Simulation summary

| Crystal | Symmetry | expt. | Theory | Computed band gap [eV] |
|---|---|---|---|---|
| diniobium pentoxide | P$\bar{1}$, no. 2 | Nb2O5 (phase not stated): band gap 3.4 eV (n-type) | HSE06 | 3.8 |